At the PBEsol ΔSCF on r2SCAN+rVV10 geometries level, a C atom (bonded to 3 H and C; C-C 1.53 Å) of intact adsorbed AlEt3 on bare Ru(0001) slab (areal coverage of 0.99 per square nanometer) (remark: not checked against measurements; partly dissociated, with a bond stretched by over 18%) shows a core-level C 1s binding-energy shift (relative to C bonded to 3 H and C in gaseous AlEt3, after adding the adsorbate-free surface's work function) of -0.82 eV.

According to HSE06 ΔSCF on r2SCAN+rVV10 geometries, a C atom (in C5HF6O2; bonded to 3 F and C; C-F 1.33 to 1.35 Å, C-C 1.55 Å) of reacted hexafluoroacetylacetone (enol) (split into C5HF6O2 (on Si) and H (on O)) on dehydrated amorphous SiO$_2$ with strained, exposed Si sites and 1.4 free OH/nm² (areal coverage of 0.69 per square nanometer) (remark: not checked against measurements; one small patch, and a learned potential made the glass; the surface is metastable, as it has a lower form; other products may be lower) has a core-level C 1s binding-energy shift (relative to C bonded to 3 F and C in gaseous Hhfac, 1.34, 1.34, 1.34 and 1.52 Å from its heavy neighbours) of -1.07 eV.

At the PBEsol ΔSCF on r2SCAN+rVV10 geometries level, a C atom (in CO; bonded to O, and to 2 Mo of the surface) of reacted Mo(CO)6 (split into C5MoO5 (on Mo and O) and CO (on Mo)) on p(2×1)-O/Mo(110) (0.5 ML, threefold hollow) (areal coverage of 0.89 per square nanometer) (remark: not checked against measurements; other products may be lower) shows a core-level C 1s binding-energy shift (relative to C bonded to O and Mo in gaseous hexacarbonylmolybdenum, after adding the adsorbate-free surface's work function) of -2.93 eV.

According to HSE06 ΔSCF on r2SCAN+rVV10 geometries, a C atom (in CH3; bonded to 3 H, and to Si of the surface) of reacted InMe3 (split into C2H6ClIn (with Cl from the slab, with no bond to the surface) and CH3 (on Si)) on Si(111) with a full monolayer of Cl, one bound to each top Si atom (areal coverage of 0.87 per square nanometer) (remark: not checked against measurements; other products may be lower) has a core-level C 1s binding-energy shift (relative to C bonded to 3 H and In in gaseous InMe3) of -0.52 eV.

At the PBEsol ΔSCF on r2SCAN+rVV10 geometries level, a C atom (bonded to O and Mo; one of 4 alike) of intact adsorbed Mo(CO)6 on Ir(111), with a quarter layer of O in fcc hollows (2×2) (coverage 0.98 per nm²) (remark: not checked against measurements; partly dissociated, with a bond stretched by over 18%; at best metastable, as a reacted form is lower; a bond of the surface opens) shows a core-level C 1s binding-energy shift (relative to C bonded to O and Mo in gaseous hexacarbonylmolybdenum, after adding the adsorbate-free surface's work function) of -1.57 eV.

According to RPBE ΔSCF on r2SCAN+rVV10 geometries, a C atom (bonded to 3 H and N) of intact adsorbed HNEtMe on clean (110)-oriented RuAl surface (areal coverage of 1.00 per square nanometer) (remark: not checked against measurements) has a core-level C 1s binding-energy shift (relative to C bonded to 3 H and N in gaseous HNEtMe, after adding the adsorbate-free surface's work function) of -0.92 eV.

At the r2SCAN ΔSCF on r2SCAN+rVV10 geometries level, a C atom (bonded to 3 F and C) of intact adsorbed CF3COOH on OH-terminated amorphous HfO$_2$ (6.7 OH nm⁻²) (areal coverage of 0.84 per square nanometer) (remark: not checked against measurements; one small patch, and a learned potential made the glass; at best metastable, as a reacted form is lower; a bond of the surface opens) shows a core-level C 1s binding-energy shift (relative to C bonded to 3 F and C in gaseous CF3COOH) of -2.50 eV, an initial-state part of the C 1s shift (relative to C bonded to 3 F and C in gaseous CF3COOH) of -1.24 eV and a final-state (screening) part of the C 1s shift (relative to C bonded to 3 F and C in gaseous CF3COOH) of -1.26 eV.

At the HSE06 ΔSCF on r2SCAN+rVV10 geometries level, a C atom (bonded to H and 2 C) of intact adsorbed thiophene on clean (0001)-oriented α-Al$_2$O$_3$ surface (areal coverage of 0.73 per square nanometer) (remark: not checked against measurements) shows a core-level C 1s binding-energy shift (relative to C bonded to H and 2 C in gaseous thiophene) of 0.11 eV.

According to PBEsol ΔSCF on r2SCAN+rVV10 geometries, a C atom (bonded to H and 2 C, and to Ta of the surface) of intact adsorbed hexafluoroacetylacetone (enol) on bare cubic TaN(100), distorted (coverage 0.65 per nm²) (remark: not checked against measurements; the thin slab distorts; the surface is metastable, as it has a lower form; the slab is probably too thin, so it may be 0.4 eV off) has a core-level C 1s binding-energy shift (relative to C bonded to H and 2 C in gaseous Hhfac, after adding the adsorbate-free surface's work function) of -3.35 eV.

At the HSE06 ΔSCF on r2SCAN+rVV10 geometries level, a C atom (bonded to 3 H and C; C-C 1.48 Å) of intact adsorbed acetylacetone (enol) on clean β-Si$_3$N$_4$(0001) slab (areal coverage of 0.67 per square nanometer) (remark: not checked against measurements; the surface is metastable, as it has a lower form; at best metastable, as a reacted form is lower) shows a core-level C 1s binding-energy shift (relative to C bonded to 3 H and C in gaseous Hacac, 1.50 Å from its heavy neighbour) of 0.75 eV.

According to RPBE ΔSCF on r2SCAN+rVV10 geometries, a C atom (bonded to 3 H and C; 3.7 Å above the adsorbate-free surface's top heavy atom) of intact adsorbed iPrOH on bare NiAl(110) (coverage 1.08 per nm²) (remark: not checked against measurements; the hole is probably overscreened in this small cell) has a core-level C 1s binding-energy shift (relative to C bonded to 3 H and C in gaseous iPrOH, after adding the adsorbate-free surface's work function) of -0.54 eV.

At the HSE06 ΔSCF level, a C atom (bonded to 1 C at 1.48 Å and 4 Si at 1.70 to 2.06 Å; 2.4 Å from the defect's centre; 4.0 Å into the 4H-SiC from the interface at the C face (000-1) of 4H-SiC) at interstitial C (charge -2; 5.9 Å into the 4H-SiC from the interface at the C face (000-1) of 4H-SiC) in a stack of SiO$_2$ on 4H-SiC(0001) and (000-1) (remark: atoms' shifts narrowly missed their lab check; one small model of the interface; includes a wider rearrangement of the stack; atoms move off their sites) shows a core-level C 1s binding-energy shift (relative to the same atom without the defect) of -2.49 eV.

At the r2SCAN ΔSCF on r2SCAN+rVV10 geometries level, a C atom (in C9H24HfN3; bonded to 3 H and N; one of 3 alike) of the adsorbed product of the step Si-H* + Hf(NEtMe)4 → Si-Hf(NEtMe)3* + HNEtMe on Si0.5Ge0.5(100)-(2×1), with one H on each dimer atom (coverage 0.82 per nm²) (remark: not checked against measurements; one random arrangement of the alloy; the product may have lower forms) shows a core-level C 1s binding-energy shift (relative to C bonded to 3 H and N in gaseous Hf(NEtMe)4) of -0.44 eV, an initial-state part of the C 1s shift (relative to C bonded to 3 H and N in gaseous Hf(NEtMe)4) of 1.06 eV and a final-state (screening) part of the C 1s shift (relative to C bonded to 3 H and N in gaseous Hf(NEtMe)4) of -1.50 eV.

At the PBEsol ΔSCF on r2SCAN+rVV10 geometries level, a C atom (in C5H2F5O2; bonded to 3 F and C) of reacted hexafluoroacetylacetone (enol) (split into C5H2F5O2 (on Ti) and F (on Ti)) on clean (100)-oriented TiN surface (areal coverage of 0.86 per square nanometer) (remark: not checked against measurements; other products may be lower) shows a core-level C 1s binding-energy shift (relative to C bonded to 3 F and C in gaseous Hhfac, 1.32, 1.34, 1.35 and 1.54 Å from its heavy neighbours, after adding the adsorbate-free surface's work function) of -3.74 eV.

At the r2SCAN ΔSCF on r2SCAN+rVV10 geometries level, a C atom (in C2H6N; bonded to 3 H and N; C-N 1.44 Å) of reacted Zr(NMe2)4 (split into C6H18N3Zr (on O and Zr) and C2H6N (on Zr)) on bare monoclinic ZrO2(-111) (coverage 0.75 per nm²) (remark: not checked against measurements; other products may be lower) shows a core-level C 1s binding-energy shift (relative to C bonded to 3 H and N in gaseous Zr(NMe2)4) of -0.74 eV, an initial-state part of the C 1s shift (relative to C bonded to 3 H and N in gaseous Zr(NMe2)4) of 0.51 eV and a final-state (screening) part of the C 1s shift (relative to C bonded to 3 H and N in gaseous Zr(NMe2)4) of -1.25 eV.

According to PBEsol ΔSCF on r2SCAN geometries, tungsten at a substitutional site (W$_{\mathrm{C}}$) in diamond (C) (charge +2, atom: C with 4 C at 1.52 to 1.63 Å and 1 W at 2.18 Å, 2.2 Å from the defect) (remark: such values missed their lab check) has a core-level C 1s binding-energy shift (relative to the perfect crystal) of 2.47 eV.